## rhombohedral Zr3Si3N8 (R3, #146)
PET-OMat-S (machine-learned potential) results
volume per atom: 12.0 Å^3/atom